Computed values

Crystal  Symmetry  Case  measured  Theory  Remark  Result
Cd3Mg3S4Se2  P3m1  +3% biaxial strain in (0001), no Poisson relaxation  -  GLLB-SC  -  direction-averaged hole mass m_h (harmonic mean) 0.580 mₑ
Cs3PS2Se  Cc  -  -  DFT-LDA  doubtful  direction-averaged hole mass m_h (harmonic mean) 2.102 mₑ
TlYbF3  Pm-3m  -  -  r2SCAN meta-GGA  4f levels left out  direction-averaged hole mass m_h (harmonic mean) 1.149 mₑ; median energy of optical transitions 8.445 eV
GaS3Sc3Se3  R3  -  -  r2SCAN meta-GGA  -  direction-averaged hole mass m_h (harmonic mean) 0.520 mₑ
Ge2S3Te  C2  uniaxially strained by +1% along [010], zero transverse strain  -  r2SCAN meta-GGA  doubtful  direction-averaged hole mass m_h (harmonic mean) 1.414 mₑ
As2O8PbTi  C2/m  +3% (010) biaxial strain  -  DFT (PBEsol)  doubtful  direction-averaged hole mass m_h (harmonic mean) 2.223 mₑ
MnH12TeO9  R3  at 3 GPa  -  PBEsol+U  doubtful  direction-averaged hole mass m_h (harmonic mean) 6.217 mₑ
silver(I) perrhenate  I41cd  -  -  MVS  doubtful  direction-averaged hole mass m_h (harmonic mean) 6.192 mₑ
AgBaGeNaS4  I-4  -  -  SCAN+rVV10  -  direction-averaged hole mass m_h (harmonic mean) 1.164 mₑ
GeH6Sr  Fm-3m  -  -  PBEsol+D3(BJ)-ATM  doubtful  direction-averaged hole mass m_h (harmonic mean) 0.783 mₑ
digallium trisulfide  I41md  -  -  r2SCAN meta-GGA  -  direction-averaged hole mass m_h (harmonic mean) 0.680 mₑ
In2VAsO8  I-4  -  -  DFT (PBEsol)  doubtful  direction-averaged hole mass m_h (harmonic mean) 1.886 mₑ
AlAsInP  P3m1  -1.5% [1-100] uniaxial strain  -  r2SCAN+D3(BJ)  -  direction-averaged hole mass m_h (harmonic mean) 0.248 mₑ; E(ε) − E(0) 1.747 meV atom⁻¹; tension-positive uniaxial stress -1.533 GPa
dibismuth tritelluride  P-3m1  +1% (0001) biaxial strain  unstrained Bi2Te3 (R-3m): hole mass = 0.21 m_e (300 K)  r2SCAN+D3(BJ)  -  direction-averaged hole mass m_h (harmonic mean) 0.308 mₑ; E(ε) − E(0) 1.457 meV atom⁻¹; average in-plane stress (tensile positive) 0.664 GPa
CdS2Zn  P3m1  +2% biaxial strain in (0001), no Poisson relaxation  -  DFT-LDA  -  direction-averaged hole mass m_h (harmonic mean) 0.417 mₑ; E(ε) − E(0) 8.186 meV atom⁻¹; average in-plane stress (tensile positive) 2.933 GPa
Ga7PAs6  R3m  -  -  r2SCAN meta-GGA  -  direction-averaged hole mass m_h (harmonic mean) 0.144 mₑ
MgCd5ZnTe7  R3m  -1% uniaxial strain along [11-20]  -  DFT (PBEsol)  -  direction-averaged hole mass m_h (harmonic mean) 0.193 mₑ; E(ε) − E(0) 0.483 meV atom⁻¹; tension-positive uniaxial stress -0.414 GPa
Cl5LiSn2  P1  -  -  DFT (PBEsol)  doubtful  direction-averaged hole mass m_h (harmonic mean) 1.034 mₑ
AsF5Fr2O  I4mm  -1.6% [110] uniaxial strain  -  HSE06 hybrid DFT  doubtful  direction-averaged hole mass m_h (harmonic mean) 2.770 mₑ
IrLiO6Si2  R3  -  -  AM05  doubtful  direction-averaged hole mass m_h (harmonic mean) 3.015 mₑ
silver(I) dicyanamide  Pnma  -2.4% (100) biaxial strain  -  DFT (PBEsol)  -  direction-averaged hole mass m_h (harmonic mean) 1.143 mₑ; E(ε) − E(0) 1.263 meV atom⁻¹; average in-plane stress (tensile positive) -0.339 GPa
CB4Cl6O  R3m  at 0.5 GPa  -  r2SCAN+D3(BJ)  doubtful  direction-averaged hole mass m_h (harmonic mean) 5.885 mₑ
As3Cd2CsMg2  Pmmm  -  -  WC  -  direction-averaged hole mass m_h (harmonic mean) 0.193 mₑ; total-energy difference E − E_P-4m2 0.30 meV atom⁻¹
C4H5NO3  P212121  external pressure of 4 GPa  -  DFT-LDA  doubtful  direction-averaged hole mass m_h (harmonic mean) 5.105 mₑ